We ran DFT (PBEsol) on Sc3TiNiPd3 (C2/c, no. 15) and found that its Pd–neighbour distance averaged over the 14 closest atoms is 2.962 Å and its Ni–neighbour distance averaged over the 14 closest atoms is 2.967 Å.